Simulation summary

Ba3Bi2OSr in Immm, orthorhombic by MACE-MPA-0 (machine-learned potential) (remark: doubtful: the cell and its end members may not have kept one structure) => Ba4Bi2O–Sr4Bi2O mixing energy (I4/mmm endmembers as reference) -15.10 meV atom⁻¹